| formula | space group | system | theory | remark | activation energy for Al-vacancy-mediated diffusion at equilibrium under Al-rich conditions, referenced to the most stable site [eV] | Q (V_Al mechanism, equilibrium, Sc-rich, from the most stable site) [eV] |
|---|---|---|---|---|---|---|
| Al3Sc | Pm-3m | dissolved Mn, rich limits set by the pure elements or spontaneous vacancies, ignoring other compounds | PBEsol on r2SCAN geometries | the same calculation in r2SCAN missed its lab check | 3.39 | 2.34 |